Simulation summary

1. monoclinic SrAlTaO₅ (C2/c, #15): HSE06 hybrid DFT calculated energy band gap 5.56 eV